DFT results

| crystal | symmetry | functional | remark | alloy formation enthalpy from the P-62m parent compounds Pt2Ge and Pd2Ge [meV per atom] |
|---|---|---|---|---|
| Pd4Pt2Ge3 | Amm2 | r²SCAN | doubtful: the cell and its end members may not have kept one structure | -41.46 |